1. USiS (space group P4/nmm), +2.4% biaxial strain in the (001) plane: DFT (LDA) magnetization M 0.54 μB/atom
2. BN (space group F4̄3m, #216), (111)-plane biaxial strain: -2%: GW (G0W0 from PBE) calculated band-gap energy 6.11 eV [experimental value: unstrained BN (zincblende, F-43m): band gap = 6.4 eV (300 K, indirect)]
3. MgFeIr (space group Imma), spins parallel: DFT-PBEsol mean atomic volume 14.5 Å³ per atom
4. Sn₅Se₆ (space group R3̄m, #166): r2SCAN+rVV10 DOS near EF (about ±0.4 eV) 0.408 states/eV per atom
5. LaLuH₂O₂S₂ (space group Pm, #6): DFT-HSE06 (remark: doubtful) mh* (harmonic average over directions) 0.544 mₑ
6. Sr5CaCd4 (space group P4/mmm): SevenNet-0 (machine-learned potential) mean atomic volume 36.9 Å³ per atom
7. Co₅CuAl₆ (space group Cmmm, #65): SevenNet-0 (machine-learned potential) Voigt–Reuss–Hill shear modulus 58.00 GPa, Young's modulus (Voigt–Reuss–Hill average) 156.2 GPa, Voigt-Reuss-Hill Poisson ratio ν_VRH 0.346, vL (polycrystal) 6.386 km/s, polycrystalline shear wave velocity 3.095 km/s, Debye temperature from elastic constants 453.7 K
8. C4H4I2ZnN2 (space group Imma): rVV10 mh* (harmonic average over directions) 0.641 mₑ, Voigt–Reuss–Hill shear modulus 7.81 GPa, Young's modulus (Voigt–Reuss–Hill average) 20.53 GPa, Voigt-Reuss-Hill Poisson ratio ν_VRH 0.315, vL (polycrystal) 2.917 km/s
9. C₂H₅NO₂ (space group P1, #1), at 4 GPa: HSE06+D3 calculated band-gap energy 6.77 eV
10. LaSc₃O₆ (space group Imm2, #44): DFT-r2SCAN unit-cell parameter a 5.712 Å, b-axis length 8.014 Å, unit-cell edge length c 5.499 Å, volumetric mass density 4.878 g/cm³, mean NN distance 2.095 Å, shortest O–X distance (X in the first shell) 2.076 Å
11. Zn3PbTe4 (space group P-43m): DFT-PBEsol elastic stiffness c11 51.38 GPa, elastic stiffness c12 36.48 GPa, elastic stiffness c44 -0.81 GPa
12. Mn₂IrAl₂B₂ (space group Cmmm, #65): SevenNet-0 (machine-learned potential) (remark: doubtful: it relaxed to a cell whose proportions differ from the given one's by over 8%) mean atomic volume 10.5 Å³ per atom